Computed values

| Crystal | Symmetry | Theory | Result | expt. |
|---|---|---|---|---|
| Mg2Y6GaSi3 | I4mm, no. 107 | r²SCAN | ρ_calc 4.298 g/cm³; mean nearest-neighbor separation 3.064 angstrom; lattice parameter a 5.234 angstrom; c 20.76 angstrom; average distance from Ga to its 8 nearest neighbors 3.115 angstrom; average distance from Si to its 8 nearest neighbors 3.080 angstrom | - |
| Ni2AgGe | P4/mmm, no. 123 | r²SCAN | ρ_calc 9.538 g/cm³; mean nearest-neighbor separation 2.576 angstrom; lattice parameter a 3.985 angstrom; c 3.266 angstrom; average nearest-neighbor distance at the 12-coordinate Ag site 2.657 angstrom | - |
| MoAs2 | Pa-3 | r²SCAN | ρ_calc 6.601 g/cm³; mean nearest-neighbor separation 2.510 angstrom; lattice parameter a 6.277 angstrom; minimum pair distance r_min around Mo sites 2.629 angstrom | - |
| MoCu3 | P63/mmc, no. 194 | r²SCAN | ρ_calc 9.427 g/cm³; mean nearest-neighbor separation 2.560 angstrom; lattice parameter a 5.317 angstrom; c 4.123 angstrom; average nearest-neighbor distance at the 12-coordinate Cu site 2.611 angstrom | - |
| Pd2P | Fm-3m, no. 225 | r²SCAN | ρ_calc 8.775 g/cm³; mean nearest-neighbor separation 2.465 angstrom; lattice parameter a 5.693 angstrom; average nearest-neighbor distance at the 4-coordinate Pd site 2.465 angstrom | - |
| Hf2WCu | P4/mmm, no. 123 | r²SCAN | ρ_calc 14.24 g/cm³; mean nearest-neighbor separation 2.835 angstrom; lattice parameter a 3.314 angstrom; c 6.414 angstrom; average nearest-neighbor distance at the 14-coordinate Hf site 3.028 angstrom | - |
| PdGa | Pm-3m, no. 221 | r²SCAN | ρ_calc 10.03 g/cm³; mean nearest-neighbor separation 2.665 angstrom; lattice parameter a 3.078 angstrom; average nearest-neighbor distance at the 8-coordinate Ga site 2.665 angstrom | - |
| lithium metavanadate (LiVO3) | Cm, no. 8 | GGA-PBEsol | ρ_calc 2.304 g/cm³; mean nearest-neighbor separation 1.722 angstrom; lattice parameter a 10.88 angstrom; b 3.115 angstrom; c 5.049 angstrom; conventional unit cell angle β 116.8 deg | LiVO3 (C2/c): density = 3.005 g/cm³ (single crystal, Archimedes) |
| CsKHfF6 | P312, no. 149 | r²SCAN | ρ_calc 3.718 g/cm³; mean nearest-neighbor separation 2.191 angstrom; lattice parameter a 6.430 angstrom | - |
| Ta3NbAu6 | Amm2, no. 38 | r²SCAN | ρ_calc 17.35 g/cm³; mean nearest-neighbor separation 2.870 angstrom; lattice parameter a 4.110 angstrom; b 4.112 angstrom; c 20.58 angstrom; average distance from Nb to its 12 nearest neighbors 2.897 angstrom | - |
| Pb2CdSSe2 | I4mm, no. 107 | HSE | ρ_calc 7.462 g/cm³; mean nearest-neighbor separation 2.781 angstrom; lattice parameter a 4.247 angstrom; c 17.69 angstrom; average nearest-neighbor distance at the 6-coordinate Cd site 2.904 angstrom | - |
| V4Ru6ZnIn | I4/mmm | r²SCAN | ρ_calc 9.849 g/cm³; mean nearest-neighbor separation 2.564 angstrom; average distance from Zn to its 14 nearest neighbors 2.870 angstrom; average distance from In to its 14 nearest neighbors 2.874 angstrom | - |
| CdMgO2 | P63/mmc, no. 194 | r²SCAN | ρ_calc 4.446 g/cm³; mean nearest-neighbor separation 1.942 angstrom; lattice parameter a 3.486 angstrom; c 11.97 angstrom; average nearest-neighbor distance at the 2-coordinate Mg site 1.812 angstrom | - |
| Pt3Al | Fm-3m, no. 225 | r²SCAN | ρ_calc 16.84 g/cm³; mean nearest-neighbor separation 2.697 angstrom; lattice parameter a 6.228 angstrom; average nearest-neighbor distance at the 8-coordinate Pt site 2.697 angstrom | Pt3Al (phase not stated): density = 17.453 g/cm³ (X-ray) |
| SrMg2P2 | P-3m1, no. 164 | r²SCAN | ρ_calc 2.840 g/cm³; mean nearest-neighbor separation 2.704 angstrom; lattice parameter a 4.294 angstrom; c 7.257 angstrom; average nearest-neighbor distance at the 4-coordinate P site 2.603 angstrom | - |
| Si | P-62m | r²SCAN | ρ_calc 3.339 g/cm³; mean nearest-neighbor separation 2.602 angstrom; lattice parameter a 7.323 angstrom; c 2.707 angstrom; average distance from the Si site to the atoms in its nearest-neighbour shell 2.709 angstrom | Si (diamond cubic, Fd-3m): density = 2.34 g/cm³ (293 K) |